Computed values

CuGe₄P₃ (R3m) was studied in DFT-PBE, where its mean atomic volume equals 20.9 A^3/atom. Cu3Au-type Mg₃In was studied in DFT-r2SCAN, where its magnetic moment per atom equals 0.00 μB/atom. Within r2SCAN+rVV10, CaAl2Si2-type BaMg2As2 (P-3m1) is found to have a mean atomic volume of 26.7 A^3/atom. Sr₅Cu₂F₁₂ (I4/mmm) was studied in r2SCAN+rVV10, where its density ρ equals 4.43 g/cc, its signed distance to the hull of all other phases (positive above) equals 53 meV per atom and its energy of cohesion equals 5.13 eV per atom.